First-principles data

Calculations on MgCdB4 (space group Pmmm) with r2SCAN+D4 (remark: doubtful: it includes the strain energy of another functional's geometry) yield an energy of mixing from MgB2 and CdB2 in the P6/mmm structure of 17.29 meV/atom.